Computed values

At the r²SCAN level, Sr2Cu4InGa3 in P-4m2 shows a unscreened plasma energy of free electrons of 5.20 eV, a least unscreened plasma energy over polarisations of 3.67 eV, a lowest plasmon of 12.12 eV, a plasmonic quality −ε1/ε2 at 633 nm of 0.98, a sunlight absorbed by an opaque piece of 29 % and a daylight through a 10 nm film of 33 %.

At the r²SCAN level, CuAu6Ge in I4/mmm shows an electrons per atom (filled shells, Ge 4p) of 3.0 and a band centre from the Fermi level (filled shells, Ge 4p) of -4.52 eV.

According to HSE06, AgF3 in Pnma, orthorhombic has a calculated band gap of 2.08 eV.

At the r²SCAN level, InHf4GeN2 in P-6m2, hexagonal shows an elastic constant (C11) of 270 GPa, an elastic constant (C12) of 90.1 GPa, an elastic constant (C13) of 130 GPa, an elastic constant (C33) of 258 GPa and an elastic constant (C44) of 112 GPa.

According to r2SCAN+U, MnBa3Sb2O9 in P-3m1, trigonal has a quadrupole coupling size (Sb) of 74.2 MHz and a highest NQR line (Sb) of 22.3 MHz.

According to r²SCAN, AlIr5Mg2Si2 in P4/mbm, tetragonal has a states at Fermi level with spin-orbit coupling of 0.30 per eV per atom and a cohesive energy with spin-orbit coupling of 5.46 eV/atom.

According to r²SCAN, KH3FPO4 in P21/c, monoclinic has an elastic constant (C46) of 1.8 GPa.

At the r2SCAN+U level, Tl3PuF7 in Cm shows a mean Bader basin volume (Tl) of 30.4 Å³, a mean Bader basin volume (Pu) of 16.0 Å³ and a mean Bader basin volume (F) of 15.8 Å³.

At the r²SCAN level, CmSi2 in I41/amd, tetragonal shows a net moment of 0.00 μB per formula unit.

According to r2SCAN+rVV10, Rb2Sb2Te3S in P1, triclinic has a volume of 39.1 Å³/atom.

According to r2SCAN+rVV10 shifted to the HSE06 gap, TbOI in P4/nmm has a refractive index at 589 nm (across c) of 2.24 and a refractive index at 589 nm (along c) of 2.10.

At the r²SCAN level, InMnAu2 in Fm-3m, cubic shows a states at Fermi level with spin-orbit coupling of 0.35 per eV per atom.

According to r²SCAN, Pd5SiBi in P4/mmm, tetragonal has a volume of 16.4 Å³/atom.

At the r²SCAN level, BaLaON in Pmc21 shows a mean Bader basin volume (Ba) of 28.8 Å³, a mean Bader basin volume (La) of 24.0 Å³, a mean Bader basin volume (O) of 19.2 Å³ and a mean Bader basin volume (N) of 22.0 Å³.

According to r²SCAN, PtV3Ta2 in P63/mmc, hexagonal has an elastic constant (C11) of 359 GPa, an elastic constant (C12) of 167 GPa, an elastic constant (C13) of 157 GPa, an elastic constant (C33) of 430 GPa and an elastic constant (C44) of 99.8 GPa.

At the r²SCAN level, Ca2Ni4PtGe3 in P-4m2 shows a field gradient Vzz (Ca) of -0.61 ×10²¹ V/m², a field gradient's asymmetry (Ca) of 0.33, a quadrupole coupling size (Ca) of 0.599 MHz and a highest NQR line (Ca) of 0.127 MHz.